compound & case & theory & remark & result \\
\hline
a free-standing (101) film of 8 cation layers cut from polar orthorhombic (Pca21) ZrO2 & polar axis c, with 1 × (O²⁻ added on the positive face and O²⁻ taken off on the negative face) per 37 Å² cell & r2SCAN on r2SCAN+rVV10 geometries & not checked against measurements; includes the effect of the field from its faces' net charge & surface excess energy per unit area relative to the parent crystal, averaged over both sides 1.759 J m⁻²; excess energy over the monoclinic bulk crystal (space group P21/c) 558.8 meV per cation; (E − E_bare)/N for N charge pairs placed on the film's surfaces -0.659 eV \\
isolated slab with 4 metal-atom layers built from bulk ferroelectric Pca21 Hf₀.₅Zr₀.₅O₂ in the (011) orientation & polar axis c, Hf and Zr in alternate planes, bare & r2SCAN+rVV10 & not checked against measurements; includes the effect of the field from its faces' net charge; it may have no barrier to the lower form; only metastable & surface excess energy per unit area relative to the parent crystal, averaged over both sides 2.024 J m⁻²; excess energy over the monoclinic bulk crystal (space group P21/c) 1222.2 meV per cation; energy relative to the most stable structure found for this film 305 meV per cation \\